crystal & space group & case & functional & remark & quadrupole coupling eQVzz/h of ⁹¹Zr [MHz] & net spin on the atom (in its Voronoi cell) [electrons] \\
\hline
HZO (HfZrO4) & Pc, #7 & Y_{Zr}–Y_{Hf} center, polar orthorhombic phase, Hf and Zr in alternate (001) planes, charge -1, spin 1/2, about C1 symmetry, nucleus: Zr with 7 O at 1.98 to 2.26 Å, 3.09 Å from the atom with the most spin & DD-PBE0 on HSE06 geometries & this charge is never the stable one & 26.3 & -0.006 \\